Within HISS, a neutral Pt antisite on the Sn site in orthorhombic ordered PtGe0.5Sn0.5 (space group Pmmn) (32-atom cell) is found to have a density of states N(E) averaged over approximately EF ± 0.4 eV of 0.317 states/eV per atom. Within SevenNet-l3i5 (machine-learned potential), cubic Zn3PbS4 (space group Pm-3m) is found to have an E_f of -0.37 eV/atom. Au at the Pd position (site 2 of 2) in orthorhombic Ti3Pd4Ag (space group Pmma) (1 in 16) was studied in PET-OMat-S (machine-learned potential), where its substitutional energy equals 0.33 eV. Within PET-OMat-S (machine-learned potential), the neutral Ag self-interstitial in tetragonal Ag5Cu (space group P4/mmm) (24-atom cell, Cu-rich) is found to have an E_f of 1.82 eV. Within r2SCAN, a neutral missing Pd atom (4-fold site) in tetragonal Y2Pd3AgAl4 (space group P-4m2) (30-atom cell) is found to have an avg. 1NN radial relaxation around the defect (+ outward, − inward) of -0.046 angstrom and a maximum host-atom displacement Δr_max of 0.078 angstrom. Al at the In position (11-fold site) in tetragonal ZrPtIn5 (space group P4/mmm) (1 in 20) was studied in rMS-RPBEl (remark: doubtful: it includes the strain energy of another functional's geometry), where its substitutional energy equals -0.28 eV. Within PBEsol, the (100) surface of CaRu2C2 (space group I4/mmm) (5.7 Å film) (remark: doubtful) is found to have a vacuum work function of 4.42 eV. Within PET-OMat-S (machine-learned potential), triclinic TlPb5Sn2S4Se4 (space group P-1) (far pair) is found to have a pair binding energy (negative = bound) of 0.306 eV. Within r2SCAN, orthorhombic BaSr2CaS4 (space group Cmmm) is found to have a V/N of 27.8 Å³/atom. Ba2PdAu3Ga4 (space group P-4m2) was studied in PBEsol, where its density of states N(E) averaged over approximately EF ± 0.4 eV equals 0.519 states/eV per atom. A neutral missing Cd atom in orthorhombic CdZn3STe3 (space group Pmm2) (32-atom cell) was studied in r2SCAN, where its avg. 1NN radial relaxation around the defect (+ outward, − inward) equals -0.300 angstrom and its maximum host-atom displacement Δr_max equals 0.375 angstrom. MnFe2PdNi2 (space group P4/mmm) was studied in PBEsol, where its net magnetic moment μ equals 1.76 Bohr magnetons per atom. Within LDA, a (001) film of MgZr (about 10 Å thick ({100} on the underlying cubic axes), with Cd for the outermost Mg) is found to have a density of states N(E) averaged over approximately EF ± 0.2 eV of 1.250 states/eV per atom. Cl substituting for S (site 3 of 3) in Ca6S5 (space group C2/m) (1 in 15) was studied in HSE06, where its calculated max. energy gap near EF equals 2.310 eV and its calculated E_gap (HOMO-LUMO) equals 0.000 eV. Within rev-vdW-DF2, hexagonal Ti4GaSn(11-20) surface (space group P-6m2) (6.9 Å film) is found to have a vacuum work function of 4.50 eV. Within HSE06, tetragonal Zn2GeSiP4 (space group I-4) is found to have a calculated max. energy gap near EF of 1.905 eV and a calculated E_gap (HOMO-LUMO) of 1.905 eV. A neutral Ba vacancy (site 1 of 2) in Ba2IrO6 (space group P63mc) (54-atom cell, from the pure elements) was studied in HSE06 (remark: doubtful: it includes the strain energy of another functional's geometry), where its E_f equals 8.48 eV. trigonal FeCo3Ni8(10-10) surface (space group P-31m) (3.7 Å film) was studied in PBEsol+DMFT, where its calculated band-gap energy equals 0.00 eV. A neutral missing Ba atom in tetragonal BaIrNiAs2 (space group I-4m2) (25-atom cell) was studied in HSE06, where its density of states N(E) averaged over approximately EF ± 0.4 eV equals 0.561 states/eV per atom. Within LDA, the neutral H interstitial in monoclinic NbW5Mo2 (space group C2/m) (24-atom cell) is found to have a density of states N(E) averaged over approximately EF ± 0.4 eV of 0.489 states/eV per atom. Within r2SCAN, a (10-10)-oriented slab of Sc3Pt2 (about 12 Å thick) is found to have a density of states N(E) averaged over approximately EF ± 0.2 eV of 0.727 states/eV per atom. Ca at the Sr position in tetragonal Sr3Ni4Cu4 (space group I-42m) (1 in 9) was studied in SG4 (remark: doubtful: it includes the strain energy of another functional's geometry), where its substitutional energy equals -0.15 eV. A (110) film of SrTcO3 (about 10 Å thick (on the ordered crystal's own axes), with S for the outermost O) was studied in WC, where its calculated band-gap energy equals 0.26 eV. Within PBEsol, a neutral missing Mn atom in tetragonal Sr2MnSi2O7 (space group P-42_1m) (48-atom cell, from the pure elements) is found to have an E_f of 2.63 eV. Within r2SCAN+rVV10, tetragonal RhPt2Ni2Al5(110) surface (space group P4/mmm) (4.2 Å film) is found to have a calculated band-gap energy of 0.00 eV. Within HSE06, monoclinic CdHg3BeSTe4 (space group Pm) is found to have an electron effective mass m* of 0.06 m_0. Within HSE06, tetragonal MgAg2SiTe4(100) surface (space group I-42m) (15.7 Å film) is found to have a calculated minimum direct band gap of 1.190 eV. N at the P position in trigonal KGaPH (space group P3m1) (1 in 9) was studied in HSE06, where its calculated max. energy gap near EF equals 2.145 eV and its calculated E_gap (HOMO-LUMO) equals 2.145 eV. tetragonal Ag3Cu (space group P4/nmm) was studied in r2SCAN, where its E_f equals 0.04 eV/atom. orthorhombic Cu2SnS3(010) surface (space group Imm2) (17.1 Å film) was studied in PBEsol, where its γ_surf equals 0.37 J m⁻². Within r2SCAN, Li at the Cu position (site 5 of 6) in trigonal CoCu6Al3 (space group P3m1) (16.7% Li) is found to have a density of states N(E) averaged over approximately EF ± 0.4 eV of 0.323 states/eV per atom, a spin polarization ratio near the Fermi energy of -16.99 %, a total spin moment ms of the cell of 1.373 Bohr magnetons and a maximum spin magnetic moment on a single atom of 1.478 Bohr magnetons. Within vdW-DF-cx, the (001) surface of Ni2HfSi (space group Pmma) (18.1 Å film) (remark: doubtful: it includes the strain energy of another functional's geometry) is found to have a γ_surf of 3.07 J m⁻².